Computed values

MACE-MPA-0 (machine-learned potential) gives yttrium chromite [Pnma, #62] (-1% biaxial strain in the (001) plane) (remark: not the ground state) a volume of 11.3 Å³/atom. PBEsol predicts that La3Al3N2O6 [Cm, #8] (+2.4% uniaxial strain along [001], other dimensions held) has a conduction-band effective mass of 0.45 m₀. GW (G0W0@PBE) predicts that PbZnSeTe [P3m1] has a computed min. direct gap of 1.985 eV. PBE gives Ge7Si3 [R3m] (-1.6% biaxial strain in the (10-10) plane) a volume of 22.2 Å³/atom. PBEsol predicts that MnFe2Pd3Ni6 [Pmm2] has an a of 3.610 Å, a cell parameter along the b axis of 3.626 Å, a lattice parameter c of 10.91 Å, a crystal density of 9.750 g cm⁻³, an avg. NN distance r_NN of 2.543 Å and a shortest center-to-vertex distance in the Mn coordination polyhedron of 2.558 Å. PBE gives ordered In0.8Ga0.2Sb [Cm, #8] (+1.2% biaxial strain in the (001) plane) a volume of 35.6 Å³/atom. PBE predicts that Mo4NiP [P4/mcc, #124] has a magnetic moment of 0.00 μ_B/atom. SevenNet-l3i5 (machine-learned potential) predicts that CuGeAlAs2 [Pmmm, #47] has a lowest Γ-point phonon frequency excluding acoustic modes (imaginary reported as negative) of -49.36 cm^-1.